Calculations on B<sub>4</sub>P<sub>3</sub>Sb (space group P3m1) (uniaxial [1-100] strain of +1%) with PET-OMat-S (machine-learned potential) yield a frequency of the lowest Γ-point optical mode (negative values denote imaginary frequencies) of 100.2 cm⁻¹.
With r2SCAN-L, we obtain for TiRuSi<sub>2</sub> (space group Pmn2<sub>1</sub>) a N(E) within ~0.2 eV of E<sub>F</sub> of 0.612 states/eV per atom.
Calculations on AgPbBr<sub>2</sub>Cl (space group Pm) with DFT (PBEsol) yield a volume per atom of 34.5 Å³ per atom.
With optB88-vdW, we obtain for MgAg<sub>2</sub>GeO<sub>4</sub> (space group I-4) an electron effective mass of 0.27 mₑ.